DFT results

Sr2Cu (space group Pnnm) by vdW-DF-C09 => volume 37.2 Å³ per atom
ScZr2PdCu2Al3 (space group Amm2) by AM05 => density of states within about 0.2 eV of the Fermi energy 0.708 states/eV per atom
Ir4SO3Cl4 (space group P3m1) by LDA (remark: doubtful: it relaxed to a cell whose proportions differ from the given one's by over 8%) => volume 15.1 Å³ per atom
CdYZn4 (space group P6/mmm) by optPBE-vdW => ΔHf -0.27 eV atom⁻¹
La6MoO12 (space group R-3), pressurized to 4 GPa by HSE06 => theoretical band gap 3.69 eV
ordered Hf0.5Ti0.5C (space group P4/mmm) by LDA => ΔHf -0.96 eV atom⁻¹
Cs2SnBrCl3I2 (space group Fmm2) by PBEsol => volume 35.9 Å³ per atom
AgScMnCl6 (space group P312) by PBEsol (remark: without LO-TO splitting) => highest phonon wavenumber at q = 0 (without LO–TO splitting) 294 cm⁻¹
cesium niobate (CsNbO3) (space group P4mm) by PBEsol => incompressibility 69 GPa
ordered Ta0.5Nb2.5In (space group I4/mmm) by PET-OMAD-S (machine-learned potential) => ΔHf -0.03 eV atom⁻¹
Pb3S2BrCl (space group Cm) by r²SCAN => directionally averaged hole effective mass (harmonic mean) 0.387 m₀, maximum zone-centre vibrational frequency of the computational cell 238.5 cm⁻¹, mixing enthalpy with respect to C2/m Pb3S2Br2 and C2/m Pb3S2Cl2 1.099 meV atom⁻¹
ScYAuAg (space group F-43m) by r²SCAN => elastic stiffness coefficient c44 23.36 GPa, Poisson's ratio from the Hill-averaged bulk and shear moduli 0.384, vL (polycrystal) 3.824 km/s, speed of sound (shear waves, polycrystal) 1.661 km/s, θD from elastic constants 200.8 K